Calculated properties

amorphous indium-zinc oxide (1:1 In:Zn), In atom (neighbours O at 2.10, 2.11, 2.12, 2.15 and 2.17 Å; nearest metal Zn at 3.09 Å; 2.48 Å from the defect) at an O vacancy (charge +2; the missing O was bonded to 3 In and 1 Zn; nearest metals In at 2.0 Å, Zn at 2.2 Å, In at 2.4 Å, In at 2.5 Å and In at 3.5 Å) / DFT (r2SCAN) (remark: such values missed their lab check, which had only other elements; a learned potential made the glass) / quadrupole coupling C_Q of ¹¹⁵In: 173 MHz / field-gradient asymmetry η: 0.66
CF2C(O)O adsorbed on Ir(111) already carrying 7.8 F adatoms per square nanometre, 1.03 nm² of surface per periodic cell / optB88-vdW//rev-vdW-DF2 (remark: the same calculation in rev-vdW-DF2 missed its lab check on clean surfaces) / formation energy (against H2O(g), CH4(g), HF(g) and H2(g)): 3.97 eV / change in adsorption energy from the clean surface (positive if weaker): 0.13 eV
layered hexagonal (held flat) ZnO with Se on 8.33% of the anion sites, stress-free, Zn48O44Se4 cell / HSE06 on r²SCAN+rVV10 geometries (remark: not checked against measurements) / highest filled level relative to the wurtzite phase's (aligned at the anions): -0.02 eV / lowest empty level relative to the wurtzite phase's (aligned at the anions): 0.01 eV
clean GaP (110), neutral Al atom on Ga's site, cell cross-section 1.25 nm² parallel to the surface / r²SCAN+rVV10 (remark: this method missed its lab check) / segregation energy from the sixth atomic layer to the top atomic layer (negative if favourable): 0.19 eV / segregation energy from the sixth atomic layer to the second atomic layer (negative if favourable): -0.04 eV / segregation energy from the sixth atomic layer to the third atomic layer (negative if favourable): 0.01 eV / segregation energy from the sixth atomic layer to the fourth atomic layer (negative if favourable): 0.00 eV
monoclinic HfO2, hafnium-site calcium next to a vacant oxygen site, charge +1, spin 1/2, on the O site with 3 Hf at a mean 2.08 Å, about C1 symmetry, nucleus: O with 3 Hf at 2.04 to 2.19 Å, 2.54 Å from the atom with the most spin / hybrid DFT (HSE06) (remark: this charge is never the stable one) / principal ¹⁷O hyperfine value (smallest in size): -2.54 MHz / principal ¹⁷O hyperfine value (middle in size): -3.10 MHz / principal ¹⁷O hyperfine value (largest in size): -50.2 MHz / core-polarization part of the isotropic ¹⁷O hyperfine coupling: 13.3 MHz
regular Si-Si bond with added H and F near the interface of SiO2 on Si(001) (model 3), 1.6 Å from interface 1 on the Si side / DFT (r2SCAN) (remark: one site in one model; its depth differs with its charge; this method missed its lab check) / Si-H bond length (charge state 0): 1.490 Å / harmonic Si-H stretch wavenumber (charge state 0): 2149 cm-1 / anharmonic Si-H stretch wavenumber (charge state 0): 2071 cm-1 / harmonic Si-D stretch wavenumber (charge state 0): 1547 cm-1 / anharmonic Si-D stretch wavenumber (charge state 0): 1506 cm-1
diamond (C), carbon self-interstitial next to the carbon self-interstitial, charge 0, C1 symmetry, local vibrational mode: the 5th highest of 5 found about its light atoms, mostly of atoms other than the defect's C and C / DFT (r2SCAN) (remark: the defect has a further local mode, which wasn't calculated) / share of the mode's kinetic energy (on a C 1.37 Å from the defect's C): 0.22 / share of the mode's kinetic energy (on a C 1.34 Å from the defect's C): 0.21 / share of the mode's kinetic energy (on a nearby C, the highest in share of 3 such): 0.14 / share of the mode's kinetic energy (on a C 1.28 Å from the defect's C): 0.13 / share of the mode's kinetic energy (on a nearby C, the 2nd highest in share of 3 such): 0.08 / share of the mode's kinetic energy (on the defect's C with the shorter distance to its nearest C): 0.07
reaction CO* → C* + O* on Ru/Si-terminated CsCl-type RuSi(110) precovered with 6.2 CO per nm², 0.97 nm² of surface per periodic cell / harmonic transition-state theory on RPBE//rev-vdW-DF2 (remark: the surface itself rearranges) / log10 of the forward rate constant in s⁻¹ (200 °C): -14.5 / log10 of the forward rate constant in s⁻¹ (300 °C): -9.8 / log10 of the forward rate constant in s⁻¹ (400 °C): -6.5 / log10 of the backward rate constant in s⁻¹ (300 °C, per site at unit coverages): -2.5 / log10 of the reaction probability per collision from the gas (300 °C, if the layer doesn't block it): -19.7
amorphous InGaZnO_x (In/Ga/Zn molar ratio 2/1/2), O atom (neighbours Zn at 1.99 Å (which has 4 O), In at 2.06 Å (5 O), In at 2.14 Å (6 O)), melt-quench model no. 4, without defects, 1 eV smearing, energy calibration from the experimental ZnO peak position / r²SCAN with half a core hole (remark: such values missed their lab check; a learned potential made the glass) / peak energy of the O K-edge absorption (5th of 5 peaks): 542.4 eV
amorphous gallium-zinc oxide (5:1 Ga:Zn), O atom (neighbours Ga at 1.84 Å (which has 4 O), Ga at 1.87 Å (4 O), Ga at 1.97 Å (5 O); 3.14 Å from the defect) at an O vacancy (charge +2; the missing O was bonded to 3 Ga; nearest metals Ga at 1.5 Å, Ga at 2.0 Å, Ga at 2.8 Å, Ga at 3.0 Å and Ga at 3.4 Å) / r²SCAN with half a core hole (remark: such values missed their lab check; a learned potential made the glass) / shift of the onset of the O K-edge absorption (relative to the same atom without the defect): -0.42 eV / shift of the centroid of the O K-edge absorption (relative to the same atom without the defect): 0.29 eV
AlN, aluminum-site silicon next to aluminum-site yttrium, charge 0, spin 1/2, about C1 symmetry, nucleus: Al with 4 N at 1.88 to 1.90 Å, 5.28 Å from the atom with the most spin / DD-PBE0 on HSE06 geometries (remark: the isotropic part lacks core polarization) / isotropic ²⁷Al hyperfine coupling a: 26.1 MHz / axial ²⁷Al hyperfine coupling b (A∥ = a + 2b): 1.02 MHz
an O vacancy near the interface of SiO2 on GaN(1-100), 2.3 Å into the amorphous SiO2 from interface 1, at a site bonded to 2 Si / hybrid DFT (HSE06) (remark: one site in one model; a metastable level; this method missed its lab check) / transition level above valence band of GaN (+2/+1): 1.90 eV / transition level below conduction band of GaN (+2/+1): 1.31 eV / transition level above valence band of amorphous SiO2 (+2/+1): 2.87 eV / transition level below conduction band of amorphous SiO2 (+2/+1): 4.61 eV / transition level above valence band of GaN (+1/0): 0.92 eV / transition level below conduction band of GaN (+1/0): 2.29 eV
orthorhombic Hf0.5Zr0.5O2(100)/amorphous SiO2 stack, O atom (bonded to 3 Si at 1.69 to 1.78 Å; 4.2 Å from the defect's centre; 6.3 Å into the amorphous SiO2 from the other interface) at an O vacancy (charge +2; 3.0 Å into the amorphous SiO2 from the interface) in a stack / r²SCAN ΔSCF on HSE06 geometries (remark: atoms' shifts narrowly missed their lab check; one small model of the interface; the alloy is an ordered stand-in) / core-level O 1s binding-energy shift (relative to the same atom without the defect): 3.29 eV
reaction PtO(MeCp)* → PtO* + (MeCp)* on Pt(111) / harmonic transition-state theory on rev-vdW-DF2 (remark: this method missed its lab check on barriers; an adsorbate's ring lies on the surface, and has nearly left its metal; the barrier may be far too high, as the path may not begin at the reactant's lowest pose) / log10 of the forward rate constant in s⁻¹ (200 °C): 6.4 / log10 of the forward rate constant in s⁻¹ (300 °C): 7.7 / log10 of the forward rate constant in s⁻¹ (400 °C): 8.6
polar orthorhombic HfO2 (space group 29) with cation-site Sr at 6.25% and compensating O vacancies on 3.12% of the O sublattice, in-plane cell vectors of the polar phase's (001) plane scaled by 0% biaxial strain, own orientation of lowest energy, one special quasi-random Hf30Sr2O62 cell / r²SCAN+rVV10 / volume per cation site: 33.62 Å³ / mean in-plane stress (positive if tensile): 0.0 GPa
one Nb dopant at a first-layer Rh lattice site of the Rh(110) slab / r²SCAN+rVV10 on rescaled rev-vdW-DF2 geometries (remark: the same calculation in rev-vdW-DF2 missed its lab check on pure metals) / substitution energy (Nb taken from solid Nb, Rh returned to solid Rh): -1.86 eV / segregation energy (from the like site 5.2 Å deep, negative if this site is favored): 0.16 eV
amorphous InGaZnO_x (In/Ga/Zn molar ratio 3/2/1), O atom (bonded to 1 In, 1 Ga and 2 Zn; to 1 Ga and 2 Zn without the defect; 2.70 Å from the defect) at an O vacancy holding one H (charge +1; as H on metal; the missing O was bonded to 2 In, 1 Ga and 1 Zn; nearest metals In at 2.0 Å, In at 2.1 Å, Ga at 2.7 Å, Zn at 2.9 Å and Zn at 3.0 Å) / LAK on r²SCAN geometries (remark: such values missed their lab check; a learned potential made the glass) / quadrupole coupling C_Q of ¹⁷O: -2.91 MHz
amorphous InGaZnO_x (In/Ga/Zn molar ratio 2/3/1), In atom (bonded to 6 O; 3.86 Å from the defect) at interstitial H (charge +1; as a hydroxyl; nearest metals In at 2.5 Å, In at 2.6 Å, In at 2.8 Å, In at 2.9 Å and Ga at 3.1 Å) / DFT (r2SCAN) (remark: not checked against measurements; a learned potential made the glass; without the cell's charged background, about 0.2 eV higher per unit of positive charge; with the core hole its sign may differ) / initial-state In 1s binding-energy shift (relative to its element's mean in the defect-free film): 0.18 eV / initial-state In 1s binding-energy shift (relative to the same atom without the defect): 0.06 eV
ZnGaInO4 (space group No. 10), zinc-site lithium next to the fluorine interstitial, Ga and Zn ordered in rows, charge +1, spin 3/2, about C1 symmetry, nucleus: In with 6 O at 2.15 to 2.25 Å, 5.08 Å from the atom with the most spin / PBEsol on HSE06 geometries / quadrupole coupling eQVzz/h of ¹¹⁵In: 191 MHz / net spin on the atom (in its Voronoi cell): 0.000 electrons
clean Mo(110) surface, band of the symmetric C-H stretch of CH3 bonded to O (one mode per cell) at the reacting site before the step OMe* → H2C=O* + H* (earlier: OMe is adsorbed alone), cell covering 1.1 square nanometres / r²SCAN+rVV10 (remark: such values missed their lab check in r2SCAN+rVV10) / harmonic wavenumber: 2999 cm-1 / anharmonic wavenumber (Morse estimate): 2868 cm-1 / harmonic wavenumber with D in place of H: 2144 cm-1
silylated α-cristobalite SiO2(101) (OSiMe3 coverage 2.4 nm⁻², OH coverage 2.4 nm⁻²), band of the rock of CH3 bonded to Si (mixed with the antisymmetric Si-C stretch of CH3 bonded to Si; the 3rd highest in wavenumber of 3 such; 2 modes per cell) at the reacting site after the step O-H* + SiMe3(NMe2) → O-SiMe3* + HNMe2, cell covering 1.6 square nanometres / rev-vdW-DF2 (remark: not checked against measurements; one of several forms of this termination; the product may have lower forms; less sure, as it couples to atoms that were held) / infrared intensity (per cell, field normal to the surface): 0.7 km/mol
Ge, indium substitutional next to a nitrogen substitutional, at the measured lattice, charge -1, spin 1/2, about C3v symmetry, nucleus: N with 3 Ge at 2.05 to 2.06 Å and 1 In at 2.32 Å, part of the defect, 2.05 Å from the atom with the most spin / PBEsol on HSE06 geometries (remark: the cell is far too small for this state; sensitive to the k-mesh) / isotropic ¹⁴N hyperfine coupling a: 92.5 MHz / axial ¹⁴N hyperfine coupling b (A∥ = a + 2b): 0.33 MHz / quadrupole coupling eQVzz/h of ¹⁴N: -1.54 MHz / net spin on the atom (in its Voronoi cell): 0.046 electrons
bare Au(111), ordered monolayer of the amine C4H11N (R-NH2 → RNH2*, R = butyl), 4.58 molecules per nm², 1 per cell / rev-vdW-DF2 (remark: not checked against measurements; without the herringbone reconstruction) / reaction energy per molecule (from the uncoated surface and the gas, negative if favourable): -0.75 eV / reaction energy per area (from the uncoated surface and the gas, negative if favourable): -3.4 eV/nm² / work function of the uncoated surface: 5.44 eV
amorphous indium-zinc oxide (1:2 In:Zn), Zn atom (bonded to 4 O at 1.93 to 2.02 Å), non-defective cell, melt-quench realization 4 / r²SCAN with semicore states (remark: such values missed their lab check; a learned potential made the glass) / quadrupole coupling C_Q of ⁶⁷Zn: 14.8 MHz
initially clean W(110) with 7.1 O atoms added per nm², recoil ejection of W from the surface, 0 K, 0.85 nm² cell, W kicked outward along the normal, 10 W-W and 2 W-O bonds to the surface, 1.15 Å below the topmost atom / DFT (r2SCAN) / mean length of its W-W bonds to the surface (before the kick): 2.91 Å / mean length of its W-O bonds to the surface (before the kick): 2.06 Å / Bader charge of the kicked W (before the kick): 0.57 e / mean Bader charge of the O bonded to it (before the kick): -1.04 e / mean Bader charge of the W bonded to it (before the kick): 0.27 e
bare In0.5Ga0.5As(110), O atom (bonded to H and C, and to Ga of the surface) of intact adsorbed iPrOH, coverage 0.69 per nm² / HSE06 ΔSCF on r²SCAN+rVV10 geometries (remark: not checked against measurements; the alloy is an ordered stand-in) / core-level O 1s binding-energy shift (relative to O bonded to H and C in gaseous iPrOH): -0.43 eV
rutile SnO2 (space group No. 136), tin-site manganese, charge -1, spin 2, about C2h symmetry, nucleus: O with 1 Mn at 1.95 Å and 2 Sn at 2.07 to 2.08 Å, 1.95 Å from the atom with the most spin, mean of 2 alike / hybrid DFT (HSE06) / principal ¹⁷O hyperfine value (smallest in size): -0.87 MHz / principal ¹⁷O hyperfine value (middle in size): 1.50 MHz / principal ¹⁷O hyperfine value (largest in size): 6.07 MHz / core-polarization part of the isotropic ¹⁷O hyperfine coupling: -0.84 MHz
TaN (space group No. 187), suspended (0001)-oriented film, 1.3 nm in thickness,, 9 atomic planes, Ta termination on each side, ordered F adsorption on the top surface at 6.7 atoms nm⁻², [11-20] transport at 300 K / DFT (r2SCAN) (remark: not checked against measurements; a slightly lower magnetic state may exist) / ballistic conductance per width: 5.17 G₀/nm / ballistic conductance per cross-sectional area: 0.308 ×10¹⁵ S/m² / ratio to the bulk's ballistic conductance per area: 8.62 / ratio to the bulk's conductivity (at the same constant relaxation time): 6.94
an extra Ga atom in hydrogenated amorphous silicon carbonitride (SiCN:H) with 21% H, charge 0, mean over cells' lowest sites / PBEsol on r²SCAN geometries (remark: not checked against measurements; the glass is a bond-switching model; the guest binds to a flaw of the glass in some cells; the glass settled further in some cells) / solution energy (against bulk Ga): 1.17 eV / solution energy (against a free Ga atom): -1.89 eV
SiO2/strained-Si0.75Ge0.25(001) (in-plane lattice constant of Si), Ge atom (bonded to 3 Si at 2.41 to 2.53 Å and 1 Ge at 2.43 Å; 3.6 Å from the defect's centre; 6.5 Å into the Si0.75Ge0.25 from the other interface) at a Si vacancy (charge 0; 8.9 Å into the Si0.75Ge0.25 from the interface) in a stack / HSE06 ΔSCF (remark: atoms' shifts narrowly missed their lab check; one small model of the interface; the alloy is an ordered stand-in) / core-level Ge 2p binding-energy shift (relative to the mean line inside the Si0.75Ge0.25 without the defect): 0.07 eV
F⁻-assisted Si–Ge bond oxidation by H2O2 in water for the SiH3-GeH3 cluster model of SiGe, 3 additional explicit water molecules, 1 M preassociated etchant, stepwise oxidation / LC-ωPBE-D3(BJ)/SMD//B3LYP-D4 (remark: this method missed its lab check; ωB97M-V's barriers for Ge and SiGe are far above those from measured etch rates) / Gibbs energy barrier at 25 °C (largest rise from the reactants or any minimum reached first): 126.4 kJ/mol / log10 of the Eyring rate per bond in s⁻¹ (25 °C, 1 mol/L of preassociated etchant): -9.4
aqueous cleavage of the Si-O bond of Si((CH2)3NH2)(OH)2-OSiH3 (a cluster model of a low-k film or a silane's monolayer) by acid hydrolysis with H3O⁺, 3 additional explicit water molecules, 1 M etchant, associative mechanism / ωB97M-V/C-PCM//B3LYP-D4 (remark: this method missed its lab check) / Gibbs energy barrier at 25 °C (largest rise from the reactants or any minimum reached first): 101.8 kJ/mol / log10 of the Eyring rate per bond in s⁻¹ (25 °C, 1 mol/L of etchant): -5.0